Calculated properties

| compound | system | functional | remark | ⁷¹Ga quadrupole coupling constant (C_Q) [MHz] |
|---|---|---|---|---|
| InGaZnO4 in the amorphous state | Ga atom (bonded to 4 O at 1.80 to 1.89 Å), non-defective cell, melt-quench realization 6 | r2SCAN with semicore states | such values missed their lab check; a learned potential made the glass | -20.0 |